B1 zirconium(III) nitride, O_N center, substitution level 1/27 by PBEsol => N(E) within ~0.4 eV of EF 0.325 states/eV per atom
Pd7WAl16 [P4/mmm, #123], well-separated dopants by HSE06 => N(E) within ~0.4 eV of EF 0.344 states/eV per atom
La5Au [P4/mmm, #123], (1 1 0) face, film 5.3 angstroms in thickness by PBEsol => γ_surf 0.82 J m-2
Hf2Ge [I4/mcm, #140], Sb_Ge center, substitution level 1/8 by HSE06 => ΔE_sub 0.70 eV
Hf6PdSb [Pm-3, #200] by r2SCAN => cell volume per atom 20.6 Å3/atom
YTlGeBr6, film, in (11-20) orientation,, slab thickness of about 14 Å, surface indexed in the ordered cell by HISS => calculated bandgap 4.37 eV
calcium nitride chloride [P6_3/mmc, #194], (11-20) face, film 5.4 angstroms in thickness by MACE-MPA-0 (machine-learned potential) => γ_surf 0.89 J m-2
InGa2P2Sb [Imm2, #44] by HSE06 => calculated minimum direct band gap 0.810 eV
AuCu2In4 [C2/m, #12], (1 0 0) face, film 3.6 angstroms in thickness by mBEEF (remark: doubtful: it includes the strain energy of another functional's geometry) => γ_surf 0.77 J m-2
Y2FePt3Ge4 [P-4m2, #115], Y_Pt⁰ center (4-fold site), calculated in a cell of 30 atoms by PBEsol+DMFT => long-time d-shell moment in the paramagnet (maximum over sites) 1.241 μB, maximum short-time (τ = 0) d-shell moment 2.082 μB
Pd3Ge [Pnma, #62], (0 1 0) face, film 7.8 angstroms in thickness by SG4 (remark: doubtful: it includes the strain energy of another functional's geometry) => γ_surf 1.84 J m-2
LuH2O2Cl [P2_1/m, #11] by HSE06 => minimum interatomic distance 0.965 Å